Computed values

Experimentally, LiFeO2 (cubic, Fm-3m) has a density of 4.368 g/cm³ (single crystal). Within r2SCAN+U, lithium iron(III) oxide (LiFeO2) [P4/mmm] is found to have a density of 4.57 g/cm³ and an energy above competing phases of 74 meV/atom.
Mg3S2F2 [R-3m] was studied in PBE, where its density equals 2.32 g/cm³, its energy above competing phases equals 387 meV/atom, its cohesive energy equals 3.79 eV/atom and its states at Fermi level equals 0.08 per eV per atom.